Q: What does GGA-PBE give for KBa2Nb3O9 (space group P-3m1)?
A: The density of states N(E) averaged over approximately E<sub>F</sub> ± 0.4 eV is 0.201 states/eV per atom.

Task: estimate the GFN1-xTB (tight binding) result for In<sub>Ge</sub> (next to 4 Ge) in ordered Si<sub>0.5</sub>Ge<sub>2.5</sub>C (space group P-42m) (1 in every 20 substituted).
Answer: density of states N(E) averaged over approximately E<sub>F</sub> ± 0.4 eV 0.198 states/eV per atom

Task: estimate the GGA-PBEsol result for Fe substituting for Ni in C16 Zr2Ni (space group I4/mcm) (1 in 8).
Answer: density of states N(E) averaged over approximately E<sub>F</sub> ± 0.4 eV 1.209 states/eV per atom

Task: estimate the GGA-PBEsol result for Ta<sub>W</sub> in NbWC (space group P3m1) (1 in every 9 substituted).
Answer: density of states N(E) averaged over approximately E<sub>F</sub> ± 0.4 eV 0.371 states/eV per atom

Q: What does r²SCAN give for neutral Va<sub>Co</sub> in L12 TaCo<sub>3</sub> (space group Pm-3m) (32-atom supercell)?
A: The density of states N(E) averaged over approximately E<sub>F</sub> ± 0.4 eV is 0.896 states/eV per atom.

Q: What does r²SCAN give for neutral C<sub>i</sub> in YLuB<sub>4</sub>C<sub>4</sub> (space group P4/m) (40-atom supercell)?
A: The density of states N(E) averaged over approximately E<sub>F</sub> ± 0.4 eV is 0.147 states/eV per atom.

Task: estimate the GGA-PBEsol result for neutral Va<sub>Zr</sub> in rock-salt zirconium carbide (space group Fm-3m) (32-atom supercell).
Answer: density of states N(E) averaged over approximately E<sub>F</sub> ± 0.4 eV 0.269 states/eV per atom

Q: What does GGA-PBEsol give for ordered Hf<sub>0.5</sub>Zr<sub>0.5</sub>W<sub>0.5</sub>Mo<sub>1.5</sub> (space group R3m)?
A: The density of states N(E) averaged over approximately E<sub>F</sub> ± 0.4 eV is 0.556 states/eV per atom.

Task: estimate the r²SCAN result for Sn<sub>In</sub> (next to 4 As) in In<sub>2</sub>GaAs<sub>2</sub>Sb (space group P3m1) (25% Sn-doped).
Answer: density of states N(E) averaged over approximately E<sub>F</sub> ± 0.4 eV 0.179 states/eV per atom

Task: estimate the PBE+D3(BJ) result for AuTlGa (space group Imma).
Answer: density of states N(E) averaged over approximately E<sub>F</sub> ± 0.4 eV 0.336 states/eV per atom

Q: What does r²SCAN give for neutral C<sub>i</sub> in ThAl<sub>3</sub> (space group P6<sub>3</sub>/mmc) (24-atom supercell)?
A: The density of states N(E) averaged over approximately E<sub>F</sub> ± 0.4 eV is 0.430 states/eV per atom.

Task: estimate the GGA-PBEsol result for neutral Va<sub>Cu</sub> in NiCu<sub>2</sub>Zn (space group P4/mmm) (biaxial ε<sub>∥</sub> = -1.6% on (001), 32 atoms/cell).
Answer: density of states N(E) averaged over approximately E<sub>F</sub> ± 0.4 eV 0.306 states/eV per atom

Task: estimate the LDA result for NbMo<sub>2</sub>WTe<sub>8</sub> (space group Pm).
Answer: density of states N(E) averaged over approximately E<sub>F</sub> ± 0.4 eV 0.340 states/eV per atom

Task: estimate the LDA result for Pb<sub>In</sub> (next to 9 In and 3 Sn) in Ag<sub>3</sub>In<sub>3</sub>Sn<sub>2</sub> (space group P3m1) (1 in every 12 substituted).
Answer: density of states N(E) averaged over approximately E<sub>F</sub> ± 0.4 eV 0.389 states/eV per atom

Task: estimate the r2SCAN+D3(BJ)-ATM result for Hf3Nb2C5 (space group R-3m).
Answer: density of states N(E) averaged over approximately E<sub>F</sub> ± 0.4 eV 0.263 states/eV per atom

Task: estimate the LDA result for Sb<sub>Si</sub> (12-fold site) in C49-titanium disilicide (25% Sb-doped).
Answer: density of states N(E) averaged over approximately E<sub>F</sub> ± 0.4 eV 0.525 states/eV per atom